Simulation summary

## amorphous InGaZnO4 (a-InGaZnO4), Ga atom (bonded to 4 O and 1 H; to 4 O without the defect; 1.74 Å from the defect) at an O vacancy holding one H (charge -1; as H on metal; the missing O was bonded to 2 Ga and 1 Zn; nearest metals Ga at 1.9 Å, Zn at 2.1 Å, Ga at 2.7 Å, Ga at 3.1 Å and Zn at 3.4 Å)
LAK on r2SCAN geometries results
remark: such values missed their lab check; a learned potential made the glass; it may ionize in a larger cell; metals trap two of the electrons, and in HSE06 such forms are almost never as stable as charge +1
⁷¹Ga quadrupolar coupling constant C_Q: 17.0 MHz

## gallium zinc oxide (amorphous, 2 Ga per 1 Zn), Ga atom (bonded to 5 O; 3.84 Å from the defect) at an O vacancy holding two H (charge 0; as two H on metals; the missing O was bonded to 3 Ga; nearest metals Ga at 1.6 Å, Ga at 2.2 Å, Ga at 3.1 Å, Zn at 3.2 Å and Ga at 3.3 Å)
LAK on r2SCAN geometries results
remark: such values missed their lab check; a learned potential made the glass
⁷¹Ga quadrupolar coupling constant C_Q: 17.4 MHz

## amorphous multicomponent oxide with In, Ga and Zn cations in a mole ratio of 4:1:1, Ga atom (bonded to 4 O; to 5 O without the defect; 2.25 Å from the defect) at an O vacancy (charge +2; the missing O was bonded to 3 In and 1 Ga; nearest metals In at 2.2 Å, Ga at 2.2 Å, In at 2.4 Å, In at 2.7 Å and Zn at 3.0 Å)
LAK on r2SCAN geometries results
remark: such values missed their lab check; a learned potential made the glass; includes a lasting rearrangement of the glass
⁷¹Ga quadrupolar coupling constant C_Q: 29.3 MHz

## amorphous In-Ga oxide (In:Ga = 2:1), Ga atom (bonded to 5 O at 1.83 to 2.09 Å), defect-free, quenched sample 1
HSE06 on r2SCAN geometries results
remark: such values missed their lab check; a learned potential made the glass
⁷¹Ga quadrupolar coupling constant C_Q: -25.8 MHz